Formula & Space group & Case & Method & Remark & Density of states N(E) averaged over approximately EF ± 0.4 eV [states/eV per atom] \\
\hline
RuCuAl4 & R-3m & neutral H interstitial, 24-atom cell & DFT-LDA & - & 0.375 \\
In-Al compound In₆Al & C2/m, No. 12 & neutral indium interstitial (Inᵢ), supercell size: 35 atoms & DFT-LDA & - & 0.438 \\
face-centered cubic copper & - & - & DFT (PBE) & doubtful & 0.293 \\
ordered W₀.₅Mo₀.₅Al₅ & P312, No. 149 & neutral aluminum vacancy defect (v_Al) (site 2 of 5), supercell size: 36 atoms & DFT-LDA & doubtful: the average over energy may be far from the value at the Fermi level itself, and can even change the other way & 0.277 \\